DFT results

Calculations on a Sn atom occupying a Bi lattice site (site 2 of 2) in CaBi2ZrO6 in R3 (substituted fraction x = 1/8) with DFT-PBEsol yield a total spin moment m_s of the cell of 1 Bohr magnetons and a maximum spin magnetic moment on a single atom of 0.192 Bohr magnetons.
Calculations on a Br atom occupying a Cl lattice site (6-fold site) in CsLiCl2 in P4/nmm (substituted fraction x = 1/16) with DFT-r2SCAN yield a substitution energy E_sub of 0.4 eV.
Calculations on CrMnAl2 in P4mm with PET-OMat-S (machine-learned potential) yield a G_VRH of 111.1 GPa, an isotropic Young's modulus in the Voigt–Reuss–Hill (VRH) scheme of 273.4 GPa, an elastic modulus C11 of 290.0 GPa, an elastic modulus C12 of 136.6 GPa, an elastic modulus C13 of 117.1 GPa and an elastic modulus C33 of 219.7 GPa.
With DFT-PBEsol, we obtain for the (100) surface plane of Ag2AuVS4 in I-42m (13.8 Å thick film) a ⟨d_NN⟩ of 2.265 Å, a slab thickness between the outermost nuclei of 14.08 Å and a min. internuclear distance of 2.104 Å.
With DFT-PBEsol, we obtain for Sc5IrZn4 in P4/mmm a minimum optical phonon frequency ω_min at the Γ point (imaginary modes negative) of 64.26 cm^-1.
Calculations on the (11-20) surface plane of IrB in P-6m2 (4.5 Å thick film) with DFT-r2SCAN yield an E_surf of 2.4 J/m².
Calculations on SrMg6Sn2 in P4/mmm with DFT-HSE06 yield a mean density of states in a window of roughly ±0.4 eV centred on E_F of 0.310 states/eV per atom.
Calculations on the (10-11) surface plane of SnBr2 in P63/m (8.1 Å thick film) with DFT-PBEsol yield an EA of 3.5 eV.
Calculations on a Ta atom occupying a Sc lattice site in MgLaSc2Pd4 in R-3m (substituted fraction x = 1/8) with r2SCAN+SOC (remark: doubtful: it includes the strain energy of another functional's geometry) yield a substitution energy E_sub of 1.9 eV.
With DFT-PBEsol, we obtain for CaNi4Si2 in I4/mcm a bulk elastic modulus of 155 GPa.
Calculations on Fe2CoB2 in P4/mbm with DFT-PBEsol yield an elastic modulus C13 of 227.9 GPa, an elastic modulus C33 of 331.3 GPa, an elastic modulus C44 of 210.8 GPa, a maximum spin magnetic moment on a single atom of 1.621 Bohr magnetons, an isotropic Poisson ratio (VRH) of 0.295 and an isotropic aggregate V_P of 7.550 km s⁻¹.
With PBEsol+D3(BJ), we obtain for Ga2Al4AsSb5 in P3m1 a calculated widest DOS gap near the Fermi level E_F of 0.206 eV and a calculated HOMO-LUMO energy gap ΔE_HL of 0.206 eV.